Calculated properties

Calculations on Pd4ZnGaP (P4/mmm) with DFT (PBEsol) yield an elastic stiffness c44 of 49.73 GPa, a Voigt-Reuss-Hill Poisson ratio ν_VRH of 0.404, a longitudinal wave speed cL in a polycrystal of 4.733 km s⁻¹, a speed of sound (shear waves, polycrystal) of 1.903 km s⁻¹ and a θD from elastic constants of 263.5 K.
Calculations on YZrSnC (P-6m2) with PET-OMAD-S (machine-learned potential) yield an elastic stiffness c44 of 62.73 GPa, a Voigt-Reuss-Hill Poisson ratio ν_VRH of 0.251, a longitudinal wave speed cL in a polycrystal of 5.243 km s⁻¹, a speed of sound (shear waves, polycrystal) of 3.023 km s⁻¹ and a θD from elastic constants of 372.0 K.
With DFT (PBEsol), we obtain for TiTa2Mo (F-43m) an elastic stiffness c44 of 49.14 GPa, a direction-averaged Drude plasma frequency of 7.782 eV, a direction-averaged resistivity scaling figure of merit (ρ0λ) of 4.448 10⁻¹⁶ Ω m², a Voigt-Reuss-Hill Poisson ratio ν_VRH of 0.379, a longitudinal wave speed cL in a polycrystal of 4.576 km s⁻¹ and a speed of sound (shear waves, polycrystal) of 2.022 km s⁻¹.
With Stillinger-Weber (force field), we obtain for HgZn4SSe4 (I-4m2) an elastic stiffness c44 of 31.23 GPa, a Voigt-Reuss-Hill Poisson ratio ν_VRH of 0.323, a longitudinal wave speed cL in a polycrystal of 4.175 km s⁻¹, a speed of sound (shear waves, polycrystal) of 2.135 km s⁻¹ and a θD from elastic constants of 249.7 K.
Calculations on Sc2Te2S (R-3m) with HSE06+D3(BJ) yield an elastic stiffness c44 of 28.17 GPa, a Voigt-Reuss-Hill Poisson ratio ν_VRH of 0.185, a longitudinal wave speed cL in a polycrystal of 4.110 km s⁻¹, a speed of sound (shear waves, polycrystal) of 2.554 km s⁻¹ and a θD from elastic constants of 290.0 K.
Calculations on aluminum thiophosphate (AlPS4) (I-4) with PET-OMAD-S (machine-learned potential) yield an elastic stiffness c44 of 26.06 GPa, a Voigt-Reuss-Hill Poisson ratio ν_VRH of 0.231, a longitudinal wave speed cL in a polycrystal of 4.373 km s⁻¹, a speed of sound (shear waves, polycrystal) of 2.585 km s⁻¹ and a θD from elastic constants of 304.3 K.
With PET-OMAD-S+D3(BJ) (machine-learned potential), we obtain for NaPt2Te3 (R-3m) (remark: doubtful: it relaxed to a cell whose proportions differ from the given one's by over 8%) an elastic stiffness c44 of 4.96 GPa and a Voigt-Reuss-Hill Poisson ratio ν_VRH of 0.408.
Calculations on thallium(I) nitrate (TlNO3) (R3m) with SevenNet-0 (machine-learned potential) yield an elastic stiffness c44 of 3.78 GPa, a Voigt-Reuss-Hill Poisson ratio ν_VRH of 0.369, a longitudinal wave speed cL in a polycrystal of 2.116 km s⁻¹, a speed of sound (shear waves, polycrystal) of 0.963 km s⁻¹ and a θD from elastic constants of 123.1 K.
With PET-OMat-S (machine-learned potential), we obtain for Sc3Cu2Al (P4/mmm) an elastic stiffness c44 of 61.35 GPa, a Voigt-Reuss-Hill Poisson ratio ν_VRH of 0.291, a longitudinal wave speed cL in a polycrystal of 5.529 km s⁻¹, a speed of sound (shear waves, polycrystal) of 3.002 km s⁻¹ and a θD from elastic constants of 380.8 K.
Calculations on V2Pd5Rh (I4/mmm) with SevenNet-l3i5 (machine-learned potential) yield an elastic stiffness c44 of 98.49 GPa, a Voigt-Reuss-Hill Poisson ratio ν_VRH of 0.331, a longitudinal wave speed cL in a polycrystal of 5.329 km s⁻¹, a speed of sound (shear waves, polycrystal) of 2.681 km s⁻¹ and a θD from elastic constants of 365.5 K.
With PET-MAD-S 1.6 (machine-learned potential), we obtain for ordered Hg0.6Zn0.4Te (R3m) an elastic stiffness c44 of 13.80 GPa, a Voigt-Reuss-Hill Poisson ratio ν_VRH of 0.332, a longitudinal wave speed cL in a polycrystal of 3.001 km s⁻¹, a speed of sound (shear waves, polycrystal) of 1.504 km s⁻¹ and a θD from elastic constants of 157.1 K.
Calculations on Sn2GeSi2 (R-3m) with PET-MAD-S 1.6 (machine-learned potential) yield an elastic stiffness c44 of 26.75 GPa, a Voigt-Reuss-Hill Poisson ratio ν_VRH of 0.283, an empirical Vickers hardness estimate of 4.497 GPa, a longitudinal wave speed cL in a polycrystal of 4.602 km s⁻¹, a speed of sound (shear waves, polycrystal) of 2.532 km s⁻¹ and a θD from elastic constants of 282.9 K.
With PET-MAD-S 1.6+D3(BJ) (machine-learned potential), we obtain for NaGeP (P3m1) an elastic stiffness c44 of 26.27 GPa, a Voigt-Reuss-Hill Poisson ratio ν_VRH of 0.210, a longitudinal wave speed cL in a polycrystal of 5.267 km s⁻¹, a speed of sound (shear waves, polycrystal) of 3.192 km s⁻¹ and a θD from elastic constants of 381.2 K.
With PET-OMAD-S (machine-learned potential), we obtain for Zr4CN (I-4m2) an elastic stiffness c44 of 83.56 GPa, a Voigt-Reuss-Hill Poisson ratio ν_VRH of 0.263, a longitudinal wave speed cL in a polycrystal of 6.405 km s⁻¹, a speed of sound (shear waves, polycrystal) of 3.632 km s⁻¹ and a θD from elastic constants of 471.9 K.
With hybrid DFT (HSE06), we obtain for Ta4Nb3 (P6/mmm) an elastic stiffness c44 of 43.50 GPa, a Γ-point frequency of the computational cell's topmost phonon branch of 322.8 cm^-1, a Voigt-Reuss-Hill Poisson ratio ν_VRH of 0.384, a longitudinal wave speed cL in a polycrystal of 4.484 km s⁻¹, a speed of sound (shear waves, polycrystal) of 1.943 km s⁻¹ and a θD from elastic constants of 247.6 K.
With PET-OMAD-S (machine-learned potential), we obtain for Pb3CdSTe3 (R3m) an elastic stiffness c44 of 27.37 GPa, a Voigt-Reuss-Hill Poisson ratio ν_VRH of 0.318, a longitudinal wave speed cL in a polycrystal of 2.978 km s⁻¹, a speed of sound (shear waves, polycrystal) of 1.538 km s⁻¹ and a θD from elastic constants of 165.5 K.
With MACE-MPA-0 (machine-learned potential), we obtain for RbK2TeH (P4/mmm) an elastic stiffness c44 of 9.12 GPa, a Voigt-Reuss-Hill Poisson ratio ν_VRH of 0.211, a longitudinal wave speed cL in a polycrystal of 3.402 km s⁻¹, a speed of sound (shear waves, polycrystal) of 2.058 km s⁻¹ and a θD from elastic constants of 213.2 K.
Calculations on platinum ditelluride (PtTe2) (P-3m1) with PET-OMAD-S (machine-learned potential) yield an elastic stiffness c44 of 20.74 GPa, a Voigt-Reuss-Hill Poisson ratio ν_VRH of 0.332, a longitudinal wave speed cL in a polycrystal of 3.042 km s⁻¹, a speed of sound (shear waves, polycrystal) of 1.524 km s⁻¹ and a θD from elastic constants of 175.4 K.
Calculations on AgCuCdSnSe4 (I-4) with DFT (PBEsol) yield an elastic stiffness c44 of 24.25 GPa, a Voigt-Reuss-Hill Poisson ratio ν_VRH of 0.364, a longitudinal wave speed cL in a polycrystal of 3.720 km s⁻¹, a speed of sound (shear waves, polycrystal) of 1.720 km s⁻¹ and a θD from elastic constants of 195.9 K.
With SevenNet-l3i5 (machine-learned potential), we obtain for MgZn7S6O2 (P3m1) an elastic stiffness c44 of 24.96 GPa, a Γ-point frequency of the computational cell's topmost phonon branch of 491.9 cm^-1, an excess enthalpy over a mechanical mixture of P3m1 MgZn7O8 and P3m1 MgZn7S8 of 57.28 meV per atom, a Voigt-Reuss-Hill Poisson ratio ν_VRH of 0.335, a longitudinal wave speed cL in a polycrystal of 5.319 km s⁻¹ and a speed of sound (shear waves, polycrystal) of 2.647 km s⁻¹.
Calculations on BaMgPdCd (R3m) with MACE-MPA-0 (machine-learned potential) yield an elastic stiffness c44 of 13.87 GPa, a Voigt-Reuss-Hill Poisson ratio ν_VRH of 0.286, a longitudinal wave speed cL in a polycrystal of 3.128 km s⁻¹, a speed of sound (shear waves, polycrystal) of 1.711 km s⁻¹ and a θD from elastic constants of 184.7 K.
With EAM (force field), we obtain for Ti2AuAgAl2 (P-6m2) an elastic stiffness c44 of 12.05 GPa, a Voigt-Reuss-Hill Poisson ratio ν_VRH of 0.384, a longitudinal wave speed cL in a polycrystal of 4.254 km s⁻¹, a speed of sound (shear waves, polycrystal) of 1.846 km s⁻¹ and a θD from elastic constants of 237.1 K.
Calculations on SrCa2Te3 (P-3m1) with PET-OMat-S+D3(BJ) (machine-learned potential) yield an elastic stiffness c44 of 33.18 GPa, a Voigt-Reuss-Hill Poisson ratio ν_VRH of 0.247, a longitudinal wave speed cL in a polycrystal of 3.946 km s⁻¹, a speed of sound (shear waves, polycrystal) of 2.288 km s⁻¹ and a θD from elastic constants of 236.0 K.
With EAM (force field), we obtain for MgTiPt6 (P4/mmm) an elastic stiffness c44 of 57.30 GPa, a Voigt-Reuss-Hill Poisson ratio ν_VRH of 0.398, a longitudinal wave speed cL in a polycrystal of 3.992 km s⁻¹, a speed of sound (shear waves, polycrystal) of 1.644 km s⁻¹ and a θD from elastic constants of 221.8 K.